{"compound": "Sc2PdAl6", "space_group": "P-3m1", "system": "on the lattice of Y2PdAl6", "method": "r2SCAN meta-GGA", "density of states within about 0.2 eV of the Fermi energy [states/eV per atom]": 0.480}
{"compound": "VPt", "space_group": "P4/mmm", "method": "DFT-LDA", "density of states within about 0.2 eV of the Fermi energy [states/eV per atom]": 0.718, "average Fermi velocity [10⁵ m/s]": 4.475}
{"compound": "niobium tungsten molybdenum carbide NbW3MoC5", "space_group": "P3m1", "method": "rSCAN", "density of states within about 0.2 eV of the Fermi energy [states/eV per atom]": 0.255}
{"compound": "PdNiP", "space_group": "P-62m", "method": "DFT-LDA", "density of states within about 0.2 eV of the Fermi energy [states/eV per atom]": 0.655}
{"compound": "ε-SnCu3", "space_group": "Pmmn", "system": "+4.5% shear strain between [010] and [100]", "method": "BEEF-vdW", "density of states within about 0.2 eV of the Fermi energy [states/eV per atom]": 0.273, "energy difference ΔE with respect to the unstrained lattice [meV atom⁻¹]": 4.798, "shear component of the stress tensor [GPa]": 2.212}
{"compound": "ScW5", "space_group": "Cmmm", "method": "MVS", "density of states within about 0.2 eV of the Fermi energy [states/eV per atom]": 0.653}
{"compound": "rock-salt zinc selenide", "system": "+2% biaxial strain in the (001) plane", "method": "r2SCAN meta-GGA", "density of states within about 0.2 eV of the Fermi energy [states/eV per atom]": 0.280, "average Fermi velocity [10⁵ m/s]": 4.033, "energy difference ΔE with respect to the unstrained lattice [meV atom⁻¹]": 5.797, "average in-plane stress (tensile positive) [GPa]": 2.363}
{"compound": "Ag4Cd intermetallic", "space_group": "Immm", "method": "HSE06 hybrid DFT", "density of states within about 0.2 eV of the Fermi energy [states/eV per atom]": 0.230}
{"compound": "lanthanum copper oxide LaCuO", "space_group": "P4/nmm", "method": "DFT (PBEsol)", "density of states within about 0.2 eV of the Fermi energy [states/eV per atom]": 0.238}
{"compound": "Hf4Pd", "space_group": "I4/mmm", "system": "on the lattice of Ti4Pd", "method": "r2SCAN meta-GGA", "density of states within about 0.2 eV of the Fermi energy [states/eV per atom]": 0.745}
{"compound": "V2In intermetallic", "space_group": "I4/mmm", "system": "-1.5% uniaxial strain along [001]", "method": "optB88-vdW", "density of states within about 0.2 eV of the Fermi energy [states/eV per atom]": 0.748, "average Fermi velocity [10⁵ m/s]": 3.297, "energy difference ΔE with respect to the unstrained lattice [meV atom⁻¹]": 1.742, "uniaxial normal stress (compression negative) [GPa]": -2.333}
{"compound": "magnesium yttrium oxide MgY3O", "space_group": "Pm-3m", "system": "on the lattice of MgSc3O", "method": "r²SCAN+rVV10", "density of states within about 0.2 eV of the Fermi energy [states/eV per atom]": 0.504}
{"compound": "RhRu intermetallic", "space_group": "Pm-3m", "system": "on the lattice of RhAl", "method": "rVV10", "density of states within about 0.2 eV of the Fermi energy [states/eV per atom]": 2.192, "average Fermi velocity [10⁵ m/s]": 2.964}
{"compound": "CaHfPt2", "space_group": "P4/mmm", "method": "DFT (PBEsol)", "density of states within about 0.2 eV of the Fermi energy [states/eV per atom]": 0.529, "average Fermi velocity [10⁵ m/s]": 5.708, "VRH shear modulus G [GPa]": 42.27, "modulus of elasticity (Hill average) [GPa]": 112.2, "single-crystal elastic constant C11 [GPa]": 163.8, "single-crystal elastic constant C12 [GPa]": 97.86}
{"compound": "Pt2Cu5Ni", "space_group": "I4/mmm", "method": "DFT-LDA", "remark": "doubtful: the average over energy may be far from the value at the Fermi level itself, and can even change the other way", "density of states within about 0.2 eV of the Fermi energy [states/eV per atom]": 0.753}
{"compound": "SrAgBi intermetallic", "space_group": "I41md", "system": "at 2 GPa", "method": "r2SCAN meta-GGA", "density of states within about 0.2 eV of the Fermi energy [states/eV per atom]": 0.213}